Calculations on SrHfO₃/KTaO₃ on a (001) KTaO₃ substrate with a dielectric-dependent hybrid+SOC yield a hole barrier from the first layer into the second of -0.172 eV, a computed first layer's gap of 6.31 eV and a computed second layer's gap of 3.77 eV.
With r2SCAN+rVV10, we obtain for Pm-3m LuMg(100) on I-42d ZnGeAs2(100) (remark: this method failed a lab check: work of separation) a work of separation of 3.12 J/m².
Calculations on the HfPt/SiO₂ interface with r²SCAN (remark: a learned potential made the glass) yield an effective work function of 4.00 eV, a work function of the parted electrode of 3.72 eV and a unrelaxed work of separation of 2.04 J/m².
With r2SCAN+rVV10, we obtain for a film of Pd₂₀Te₇(011̄2) (R3̄) on SrF₂(110) (Fm3̄m) a shortest distance across of 2.28 Å and an interface dipole of 0.950 eV.
Calculations on SrSiO₃(100) (C2/c) deposited on Ba₂HfS₄(001) (I4/mmm), fit 2 with r2SCAN+rVV10 with HSE06 band edges yield a valence offset (film less substrate) of -2.35 eV and a conduction offset (film less substrate) of 2.49 eV.
With DD-r2SCANH with spin-orbit coupling, we obtain for α-RbN₃ a computed band gap of 7.70 eV.
With r2SCAN+rVV10 with HSE06 band edges, we obtain for Fm-3m Al(111) on Pnma Ca2Ge(001) (remark: this method failed a lab check: a barrier's change between two metals on one substrate) an electron barrier of 0.627 eV and a hole barrier of 0.0677 eV.
With r2SCAN+rVV10, we obtain for a film of Bi₃Se₄(0001) (R3̄m) on BaTi₂O₅(001) (C2) (remark: this method failed a lab check: work of separation) a work of separation of 0.245 J/m².